[r2SCAN] LiHg10Zn6RuO18 in P1: shear modulus = 18 GPa, tensile modulus = 51 GPa
[r2SCAN] Nd(IO3)3 in P21/c: density = 5.50 g/cm3, decomposition energy ΔEd (compound minus competing phases) = -109 meV atom⁻¹; vs expt.: Nd(IO3)3 (phase not stated): density = 5.44 g/cm³ (calculated X-ray density)
[r2SCAN] CuAgAl in P4/nmm: enthalpy of formation = -0.06 eV atom⁻¹
[LDA] BaYbO2 in R-3m: incompressibility = 118 GPa
[r2SCAN] Ga4As2O9 in P2/m: magnetization M = 0.00 Bohr magnetons per atom
[r2SCAN] (010) Rb6Cu3MnTa2Se4S8 surface in Fddd: surface energy per unit area = 0.25 J/m2
[r2SCAN+rVV10] Cs5Cd4As2Te2I3 in Pmmm: incompressibility = 20 GPa
[r2SCAN] AuVO3 in Imma: calculated bandgap energy = 0.73 eV
[r2SCAN+rVV10] HfGe7Se16 in P-4: V/N = 27.6 Å³/atom
[DD-r2SCANH with spin-orbit coupling] BaSnF4 in P4/nmm: energy by which the lowest direct gap exceeds the band gap with the DD-r2SCANH functional = 0.05 eV
[r2SCAN] Th2C in P-3m1: magnetization M = 0.00 Bohr magnetons per atom
[r2SCAN] MgMoN2 in R-3m: density = 6.26 g/cm3, cohesive energy per atom = 5.03 eV atom⁻¹, electronic density of states at the Fermi level N(EF) = 0.318 per eV per atom